Q: What does DFT (LDA) give for an uncharged 180° domain wall in an NbOI2-type monolayer of NbOI2 (at +2% strain along the metal-oxygen chain axis with the other axis held, started between two pairs of chains, two walls per 2 cells) (remark: not checked against measurements; the wall may be at a saddle, and functionals differ widely)?
A: The DW energy EDW (negative if the striped state is preferred) is -0.06 meV/Å and the maximum polar displacement between domain walls normalized to the single-domain value is 0.99.